DFT results

anatase-type ZrO2 (I41/amd)
functional: TPSS
remark: doubtful: it includes the strain energy of another functional's geometry
E_form: -3.48 eV per atom
measured: ZrO2 (phase not stated): formation enthalpy -1100.6 kJ/mol (298 K)

TiNiSi4 (No. 166), (11-20) facet, 3.6 Å thick film
functional: DFT-LDA
remark: doubtful: it includes the strain energy of another functional's geometry
surface energy per unit area: 1.77 J/m^2

Mo2Co (I4/mcm)
functional: GGA-PBE
D(E) averaged from about 0.2 eV below to about 0.2 eV above E_F: 1.046 states/eV per atom

SnZnSi2O6 (No. 15), (001) facet, 10.2 Å thick film
functional: GGA-PBEsol
calculated VBM–CBM gap: 2.80 eV

ordered Cd0.5Hg0.5Se (No. 156), (11-20) facet, 4.4 Å thick film
functional: PBE+D3(BJ)
ionization energy: 5.71 eV

KAlMo2O8 (potassium aluminum molybdate) (No. 164), (10-10) facet, 4.9 Å thick film
functional: GGA-PBEsol
ionization energy: 6.35 eV

ordered PtGe0.5Si0.5 (No. 51)
functional: GGA-PBE
a-axis lattice constant: 4.972 angstrom
b: 4.978 angstrom
c: 5.051 angstrom
density: 13.04 g/cc
⟨d_NN⟩: 2.503 angstrom
shortest nearest-neighbor distance: 2.498 angstrom

KTlCl2 (No. 164), (10-10) facet, 11.2 Å thick film
functional: GGA-PBEsol
ionization energy: 6.06 eV